When SnSi4C5 [R3m] (-0.8% [0001] uniaxial strain) is calculated with GGA-PBE, the mean transverse strain is 0.090 %.
We ran GGA-PBEsol on Nb2CoCuSn2 [P3m1] (+3% [1-100] uniaxial strain) and found that its mean transverse strain is -1.450 %.
We ran GGA-PBE on InGaAlP3 [P3m1] (-0.75% [1-100] uniaxial strain) and found that its mean transverse strain is 0.185 %.
We ran GGA-PBE on sulvanite-type Cu3TaSe4 [P-43m] (-1.5% uniaxial strain along [111]) (remark: doubtful) and found that its mean transverse strain is 0.594 %.
We ran GGA-PBEsol on BaCuGaP2 [I-4m2] (-1% uniaxial strain along [100]) (remark: doubtful) and found that its mean transverse strain is 0.277 %.
We ran GGA-PBE on Ta2CN [P-6m2] (+2.4% uniaxial strain along [0001]) and found that its mean transverse strain is -0.365 %.
When Mg2TiGeO6 [R3] (-1.6% [0001] uniaxial strain) is calculated with GGA-PBEsol, the mean transverse strain is 0.316 %.
We ran GGA-PBE on Hf3Ti2N5 [R-3m] (+1% uniaxial strain along [0001]) and found that its mean transverse strain is -0.283 %.
When Ru3IrCo3 [P3m1] (-1% uniaxial strain along [0001]) is calculated with GGA-PBE, the mean transverse strain is 0.239 %.
We ran GGA-PBEsol on Li2TaNbO6 [R-3] (-1% [1-100] uniaxial strain) and found that its mean transverse strain is 0.215 %.
We ran GGA-PBEsol on Rb2PdAgF6 [I4/mmm] (-1% [001] uniaxial strain) and found that its mean transverse strain is 0.269 %.
We ran GGA-PBEsol on HfTaN2 [P-6m2] (+0.5% [0001] uniaxial strain) and found that its mean transverse strain is -0.110 %.
When ZrSiC2 [R3m] (+0.8% [0001] uniaxial strain) is calculated with GGA-PBEsol, the mean transverse strain is -0.200 %.
We ran GGA-PBEsol on SrCaRu2O6 [I-42m] (+3% [110] uniaxial strain) and found that its mean transverse strain is -1.059 %.
When PtTe2 (platinum ditelluride) [P-3m1] (+3% [0001] uniaxial strain) is calculated with r2SCAN+D3(BJ), the mean transverse strain is -0.415 %.
We ran GGA-PBEsol on LiBaGaP2 [I-4m2] (-2% [001] uniaxial strain) and found that its mean transverse strain is 0.479 %.